Computed values

OH adsorbed on a free monolayer of h-BN, coverage 0.74 per nm², intact / r2SCAN+rVV10 / shortest O(adsorbate)-B(surface) bond length 1.53 Å / largest Δr(O–H) upon adsorption -0.007 Å